Simulation summary

DFT-LDA gives Sc,H-codoped monoclinic Hf₀.₅Zr₀.₅O₂ (P21/c) with Sc on 6.25% of cation sites and H on 3.12% of anion sites (stress-free, one quasi-random Hf15Zr15Sc2O62H2 cell) (remark: not checked against measurements) an energy relative to the polar Pca21 phase of -48.2 meV per formula unit.